{"compound": "isolated Co atom on Cu(111) precovered with 1/4 monolayer of I", "method": "transition-state theory on r2SCAN+rVV10", "remark": "not checked against measurements; the added element's arrangement is assumed", "k_hop per path along the easiest direction (T = 25 °C) [s⁻¹]": 2.9e+09, "k_hop per path along the easiest direction (T = 100 °C) [s⁻¹]": 1.2e+10, "k_hop per path along the easiest direction (T = 250 °C) [s⁻¹]": 5.6e+10, "k_hop per path along the easiest direction (T = 400 °C) [s⁻¹]": 1.4e+11}